DFT results

With RPBE on rescaled r2SCAN geometries, we obtain for S trapped at a vacancy of Si in WSi2 [I4/mmm] (S next to 5 W and 9 Si, including the vacancy's formation, S taken from H2S with release of H2, removed Si referred to the pure element) (remark: not checked against measurements; vacancy energies converge slowly with the cell's size in this crystal) a solution energy E_sol excluding zero-point energy of 2.42 eV and a solution energy E_sol with r²SCAN ZPE of 2.35 eV.

With PBEsol on r2SCAN geometries, we obtain for Ir on Ta's site in Ta [Im-3m] (remark: not checked against measurements) an Ir defect formation energy (reference: elemental bulk Ir) of -1.77 eV.

With PBEsol on r2SCAN geometries, we obtain for an extra Be atom in amorphous Ru70Ta30 (relaxed from the largest voids, mean over sites) (remark: not checked against measurements; a learned potential made the glass) a formation energy in the Be-rich limit (bulk Be reference) of -0.52 eV.

With RPBE on rescaled r2SCAN geometries, we obtain for interstitial B in MoP [P-6m2] (most stable site, B next to 3 P and 6 Mo, B taken from B2H6 with release of H2) (remark: not checked against measurements) a solution energy E_sol excluding zero-point energy of 2.50 eV and a solution energy E_sol with r²SCAN ZPE of 2.17 eV.

Calculations on an Sn atom dissolved interstitially in amorphous LaAlO3 (charge q = +1, EF − E_VBM = Eg/2, mean of the per-cell minimum-energy sites) with DFT-r2SCAN (remark: not checked against measurements; a learned potential made the glass) yield a formation energy in the Sn-rich limit (bulk Sn reference) of 1.62 eV and a solution energy (atomic Sn reference) of -1.51 eV.

With HSE06 on r2SCAN geometries, we obtain for an Rh atom dissolved interstitially in amorphous GeSe (charge q = -1, EF − E_VBM = Eg/2, mean of the per-cell minimum-energy sites) (remark: not checked against measurements; a learned potential made the glass; charge or spin leaves the guest in some cells) a solution energy (atomic Rh reference) of -5.43 eV.

With RPBE on r2SCAN geometries, we obtain for nitrogen-site germanium (Ge_N) in HfN [Fm-3m] (chemical potentials bounded by the elemental phases or spontaneous vacancy formation, competing compounds not considered) (remark: not checked against measurements) a dissolution energy of Ge from bulk Ge (Hf-rich) of 3.00 eV and a dissolution energy of Ge from bulk Ge (N-rich) of 3.77 eV.

With DFT-r2SCAN, we obtain for low-density amorphous SiO2 with a single Ir interstitial (defect charge 0, energetically preferred site of each cell, arithmetic mean over cells) (remark: not checked against measurements; the glass is a bond-switching model) a formation energy in the Ir-rich limit (bulk Ir reference) of 4.57 eV and a solution energy (atomic Ir reference) of -2.54 eV.

Calculations on one H2 molecule in amorphous As2Se3 network (at the minimum-energy site of one simulation cell, centre 3 Å from the closest atom of the guest-free glass, closest contact H···Se = 3.00 Å) with rev-vdW-DF2 on r2SCAN+rVV10 geometries (remark: not checked against measurements; a learned potential made the glass) yield an E_sol (vs. free gas, < 0 if bound) of -0.07 eV.

With PBEsol on r2SCAN geometries, we obtain for In on N's site in Ti2CN [I41/amd] (an ordered alloy) (remark: not checked against measurements) a dissolution energy of In with bulk In and N2 as reference states of 9.68 eV.

With PBEsol on r2SCAN geometries, we obtain for tantalum-site silicon (Si_Ta) in TaB2 [P6/mmm] (remark: not checked against measurements) a solution energy of Si relative to bulk Si and bulk Ta of 4.20 eV.

Calculations on aluminum-site zirconium (Zr_Al) in AlMo3 [Pm-3n] (chemical potentials bounded by the elemental phases or spontaneous vacancy formation, competing compounds not considered) with RPBE on r2SCAN geometries (remark: not checked against measurements) yield a dissolution energy of Zr from bulk Zr (Mo-rich) of 0.99 eV and a dissolution energy of Zr from bulk Zr (Al-rich) of 1.91 eV.

With optB86b-vdW on r2SCAN geometries, we obtain for Ca on Al's site in Ni2Al3 [P-3m1] (the lowest of the inequivalent sites, rich limits set by the pure elements or spontaneous vacancies, ignoring other compounds) (remark: not checked against measurements) a dissolution energy of Ca from bulk Ca (Ni-rich) of 1.20 eV and a dissolution energy of Ca from bulk Ca (Al-rich) of 2.23 eV.

With DFT-r2SCAN, we obtain for molybdenum-site antimony (Sb_Mo) in Mo3Si [Pm-3n] (chemical potentials bounded by the elemental phases or spontaneous vacancy formation, competing compounds not considered) (remark: not checked against measurements) a dissolution energy of Sb from bulk Sb (Mo-rich) of 3.69 eV and a dissolution energy of Sb from bulk Sb (Si-rich) of 3.25 eV.

With PBEsol on r2SCAN geometries, we obtain for interstitial Ag in Ni3Si [Pm-3m] (remark: not checked against measurements; it pushes an atom of Ni off its site) an Ag defect formation energy (reference: elemental bulk Ag) of 5.03 eV.

With PBEsol on r2SCAN geometries, we obtain for Co on Ru's site in Ru2Al3 [I4/mmm] (rich limits set by the pure elements or spontaneous vacancies, ignoring other compounds) (remark: not checked against measurements) a dissolution energy of Co from bulk Co (Ru-rich) of 0.41 eV and a dissolution energy of Co from bulk Co (Al-rich) of -1.26 eV.